| Compound | Space group | Functional | Remark | Highest zone-center phonon [cm⁻¹] | observed |
|---|---|---|---|---|---|
| HfTiSi₂C₄ | P3m1, #156 | MACE-MPA-0+D3(BJ) (machine-learned potential) | without LO-TO splitting | 705 | - |
| HfWO₄ | P1̄, #2 | GGA-PBE | without LO-TO splitting | 707 | - |
| ordered Ga₀.₈Al₀.₂Sb | Imm2, #44 | DFT-LDA | without LO-TO splitting | 323 | - |
| ordered NiGe₀.₅Si₀.₅ | Pmc2₁, #26 | GGA-PBEsol | without LO-TO splitting | 380 | - |
| Ag2NiSn | P4/nmm | PET-OMat-S (machine-learned potential) | without LO-TO splitting | 187 | - |
| MgZn₅O₆ | P31m, #157 | rigid-ion Morse (force field) | without LO-TO splitting | 653 | - |
| ScNbSi2 | Pmn21 | GGA-PBE | without LO-TO splitting | 415 | - |
| W2GeSi3 | Amm2 | SevenNet-l3i5 (machine-learned potential) | without LO-TO splitting | 460 | - |
| Ni₂Cu₅ | R3̄m, #166 | PET-OMat-S (machine-learned potential) | without LO-TO splitting | 279 | - |
| BaSrNF | R3m | SevenNet-l3i5 (machine-learned potential) | without LO-TO splitting | 390 | - |
| Hf₂SnS₆ | C2/m, #12 | PET-OMAD-S+D3(BJ) (machine-learned potential) | without LO-TO splitting | 338 | - |
| InSbSeTe₂ | R3m, #160 | PET-MAD-S 1.6+D3(BJ) (machine-learned potential) | without LO-TO splitting | 188 | - |
| BiSi₂NbO₈ | I4̄m2, #119 | SevenNet-0 (machine-learned potential) | without LO-TO splitting | 997 | - |
| ZrTiInN | P6̄m2, #187 | GGA-PBE | without LO-TO splitting | 515 | - |
| SnGeS₂Se₂ | Pm, #6 | PBE+D3(BJ) | without LO-TO splitting | 329 | - |
| VW₂CN₂ | Amm2, #38 | PET-OMat-S (machine-learned potential) | without LO-TO splitting | 677 | - |
| PtPBr | P3m1 | PBE+D3(BJ) | without LO-TO splitting | 377 | - |
| BiSbSe2I2 | P21/m | PET-OMat-S+D3(BJ) (machine-learned potential) | without LO-TO splitting | 203 | - |
| ScAlO3 | R3c | SevenNet-0 (machine-learned potential) | without LO-TO splitting | 693 | - |
| SnGeSiN₄ | P2₁/m, #11 | PET-OMat-S (machine-learned potential) | without LO-TO splitting | 935 | - |
| Ti₂HfCN₂ | I4/mmm, #139 | GGA-PBE | without LO-TO splitting | 623 | - |
| Fe₂CoNi | P4/mmm, #123 | PET-OMat-S (machine-learned potential) | without LO-TO splitting | 253 | - |
| PtPdSi2 | Pmc21 | MACE-MPA-0 (machine-learned potential) | without LO-TO splitting | 348 | - |
| PtNi₆ | C2/m, #12 | PET-OMat-S (machine-learned potential) | without LO-TO splitting | 271 | - |
| carbon (C) | R3̄m, #166 | r2SCAN+rVV10 | without LO-TO splitting | 1613 | C (diamond, Fd-3m): highest zone-centre phonon = 1332 cm⁻¹ (single crystal, T2g, Raman) |
| Ga₃AlAs₃Sb | P3m1, #156 | PET-OMAD-S (machine-learned potential) | without LO-TO splitting | 335 | - |
| In₃Ga₂P₄As | R3m, #160 | PET-OMAD-S (machine-learned potential) | without LO-TO splitting | 355 | - |
| Co2GaAs | P21 | SevenNet-l3i5 (machine-learned potential) | without LO-TO splitting | 302 | - |
| Y₂ScInN₄ | R3̄m, #166 | GGA-PBE | without LO-TO splitting | 569 | - |
| MoSiC₂ | R3m, #160 | GGA-PBE | without LO-TO splitting | 765 | - |
| ordered InP₀.₈As₀.₂ | Imm2, #44 | SevenNet-0 (machine-learned potential) | without LO-TO splitting | 326 | - |
| RbKH2 | R-3m | GGA-PBE | without LO-TO splitting | 734 | - |